Formula & System & Theory & Remark & Result \\
\hline
reaction Ru(dmpd)2* → Ru(CH3C(CH2)CHC(CH2)CH2)(dmpd)* + H* on Ru(10-15) precovered with 1.2 dmpd per nm² & 1.69 nm² cell, dmpd: 2,4-dimethylpentadienyl & harmonic transition-state theory on rev-vdW-DF2 & this method missed its lab check on clean surfaces' barriers; an adsorbed state may be short-lived; may be too fast, as any rise to the separated fragments isn't counted & log10(k$_1$/s⁻¹), forward step, T = 200 °C 10.8; log10(k$_1$/s⁻¹), forward step, T = 300 °C 11.1; log10(k$_1$/s⁻¹), forward step, T = 400 °C 11.3 \\
decomposition of SiH$_3$Cl* to SiH$_2$Cl* + H* over Ni/Si-terminated NiSi(111) in the presence of coadsorbed CH$_2$CHCH$_2$ (1.7 nm⁻²) & simulation cell of 1.16 nm² in the surface plane & harmonic transition-state theory on rev-vdW-DF2 & this method missed its lab check on clean surfaces' barriers; the barrier may be too low, as DFT didn't follow the whole path & log10(k$_1$/s⁻¹), forward step, T = 200 °C 13.0; log10(k$_1$/s⁻¹), forward step, T = 300 °C 13.1; log10(k$_1$/s⁻¹), forward step, T = 400 °C 13.1; log10 of the reverse rate constant in s⁻¹ at 300 °C, per site at unit coverages 3.3; log10 of the reactive sticking probability at 300 °C, assuming no blocking by the layer 0.0 \\
surface reaction CH$_3$OH(ads) → CH$_3$(ads) + OH(ads) on (CH$_3$)$_3$CN-covered Mo(110) (2.9 (CH$_3$)$_3$CN per nm²) & simulation cell of 1.75 nm² in the surface plane & harmonic transition-state theory on rev-vdW-DF2 & this method missed its lab check on clean surfaces' barriers; a structure isn't fully relaxed; a lower path, on which other bonds change too, may exist & log10(k$_1$/s⁻¹), forward step, T = 200 °C 2.1; log10(k$_1$/s⁻¹), forward step, T = 300 °C 4.2; log10(k$_1$/s⁻¹), forward step, T = 400 °C 5.6; log10 of the reverse rate constant in s⁻¹ at 300 °C, per site at unit coverages -14.7; log10 of the reactive sticking probability at 300 °C, assuming no blocking by the layer -8.6 \\
the reaction Ir(cyclo[CCHCHCHCH])(cod)* → Ir(cod)* + cyclo[CCHCHCHCH]* on Ir(111) & cod: 1,5-cyclooctadiene & harmonic transition-state theory on optB88-vdW//rev-vdW-DF2 & the same calculation in rev-vdW-DF2 missed its lab check on barriers; an adsorbate's ring lies on the surface, and has nearly left its metal; the saddle has no imaginary mode on a rigid slab & log10(k$_1$/s⁻¹), forward step, T = 200 °C 7.9; log10(k$_1$/s⁻¹), forward step, T = 300 °C 8.8; log10(k$_1$/s⁻¹), forward step, T = 400 °C 9.5 \\
the reaction RhCl(PF3)2* → Rh(PF3)2* + Cl* on Rh(111) precovered with 15.9 Zn per nm² & 1.57 nm² cell & harmonic transition-state theory on RPBE//rev-vdW-DF2 & it may split as it lands; may be too fast, as any rise to the separated fragments isn't counted & log10(k$_1$/s⁻¹), forward step, T = 200 °C 12.0; log10(k$_1$/s⁻¹), forward step, T = 300 °C 12.1; log10(k$_1$/s⁻¹), forward step, T = 400 °C 12.2 \\
reaction MoOCl$_4$* → MoCl$_4$* + O* on Si-terminated tetragonal MoSi$_2$(112) precovered with 6.5 CH$_3$ per nm² & simulation cell of 1.24 nm² in the surface plane & harmonic transition-state theory on RPBE//rev-vdW-DF2 & the surface itself rearranges; the layer rearranges into a higher form than its reference, and a lower one may exist; an adsorbed state may be short-lived; the layer has a lower arrangement that the search missed; the saddle has no imaginary mode on a rigid slab; may include a further rebuilding of the surface; may be too fast, as any rise to the separated fragments isn't counted; the reactant is unbound in this method, so this means little & log10(k$_1$/s⁻¹), forward step, T = 200 °C 4.6; log10(k$_1$/s⁻¹), forward step, T = 300 °C 6.2; log10(k$_1$/s⁻¹), forward step, T = 400 °C 7.4 \\
reaction (Cp)* → CHCHCHCHCH* on Al-terminated NiAl(100) & - & harmonic transition-state theory on rev-vdW-DF2 & this method missed its lab check on barriers & log10(k$_1$/s⁻¹), forward step, T = 200 °C -3.2; log10(k$_1$/s⁻¹), forward step, T = 300 °C -0.3; log10(k$_1$/s⁻¹), forward step, T = 400 °C 1.8; base-10 logarithm of the reverse reaction rate constant in s⁻¹ at 300 °C 0.6 \\
reaction Al(N(CH3)2)2I* → Al(N(CH3)2)I* + N(CH3)2* on Al-terminated D023-ZrAl3(110) & - & harmonic transition-state theory on optB88-vdW//rev-vdW-DF2 & the same calculation in rev-vdW-DF2 missed its lab check on barriers & log10(k$_1$/s⁻¹), forward step, T = 200 °C 6.5; log10(k$_1$/s⁻¹), forward step, T = 300 °C 7.7; log10(k$_1$/s⁻¹), forward step, T = 400 °C 8.5; log10 of the reverse rate constant in s⁻¹ at 300 °C, per site at unit coverages 3.9; log₁₀ of the surface reaction probability per collision from the gas phase at 300 °C 0.0 \\